(0001) surface of fluorinated α-Al2O3, 15.3 F atoms/nm², ligand transfer F* + SiFCl3 → Cl* + SiF2Cl2, which hands Cl to a top Al atom (originally bonded to 3 O and 3 F), in-plane supercell area: 1.37 nm2 by r2SCAN+rVV10 → interatomic Cl-Al distance in the activated complex (bond made by the reaction) 2.29 Å, interatomic Si-F distance in the activated complex (bond made by the reaction) 1.75 Å, silicon-chlorine distance in the transition-state geometry, for the bond that breaks 2.67 Å, F–Al distance at the saddle point, shorter of two bonds broken by the reaction 2.01 Å, F-Al interatomic distance at the saddle point, longer of two bonds the reaction breaks 2.52 Å, ω_imag at the TS, lower bound on its absolute value 140 cm⁻¹